Calculated properties

| Compound | Symmetry | Theory | Atomic volume [Å³/atom] |
|---|---|---|---|
| SrRh3Zn2 | P6/mmm | r2SCAN meta-GGA | 17.4 |
| calcium hafnium thorium bromide (Ca2HfThBr12) | Pmm2, #25 | SevenNet-0+D3(BJ) (machine-learned potential) | 28.4 |
| intermetallic Ca3Zn11 | Immm, #71 | HSE06 hybrid DFT | 19.0 |
| niobium silver fluoride (Nb2AgF12) | P-1, #2 | rev-vdW-DF2 | 14.6 |
| intermetallic Ru2CuAl6 | C2/m, #12 | DFT (PBEsol) | 13.9 |
| nickel lead germanide (Ni9Pb2Ge) | P-3m1, #164 | PET-OMat-S (machine-learned potential) | 13.0 |
| YSc2Hf3C3N3 | Cm, #8 | r2SCAN meta-GGA | 12.6 |
| Zr8N3O2 | C2/m, #12 | SevenNet-l3i5 (machine-learned potential) | 14.7 |
| Mg3La2Zn3 | R3m | r2SCAN meta-GGA | 23.0 |
| Sc8P4Se3S | Fmm2, #42 | r2SCAN meta-GGA | 19.3 |
| GaAl2B2N5 | Imm2, #44 | MACE-MPA-0 (machine-learned potential) | 8.7 |
| intermetallic RhPd4Pt4 | Cm, #8 | r2SCAN meta-GGA | 14.9 |
| beryllium silver tin telluride (BeAg2SnTe4) | I-4, #82 | BEEF-vdW | 31.8 |
| calcium lanthanum nitride (Ca2LaN2) | R-3m, #166 | r2SCAN meta-GGA | 22.3 |
| Rh2B | Pnnm | DFT (PBEsol) | 11.7 |
| BaCaAuO2Cl | P2/m, #10 | SevenNet-0 (machine-learned potential) | 23.4 |